harmonic transition-state theory on RPBE//rev-vdW-DF2 predicts that the reaction Rh(C2H4)2(acac)* → Rh(C2H4)(acac)* + C2H4* on Rh(111) (acac: acetylacetonate) (remark: it probably has a faster way to split; DFT didn't follow the whole path; the reactant is unbound in this method, so this means little) has a log10 k$_{fwd}$ (s⁻¹) at 200 °C of 8.0, a log10 k$_{fwd}$ (s⁻¹) at 300 °C of 8.9 and a log10 k$_{fwd}$ (s⁻¹) at 400 °C of 9.5.
harmonic transition-state theory on RPBE//rev-vdW-DF2 gives hydrogen transfer from adsorbed Ta(NH$_{2}$)Cl to the N-terminated ε-TaN(10$\bar{1}$1) surface to form adsorbed Ta(NH)Cl a log10 k$_{fwd}$ (s⁻¹) at 200 °C of 4.5, a log10 k$_{fwd}$ (s⁻¹) at 300 °C of 6.0, a log10 k$_{fwd}$ (s⁻¹) at 400 °C of 7.1 and a 300 °C reverse rate constant per site at unit coverages, log10(k/s⁻¹) of -3.4.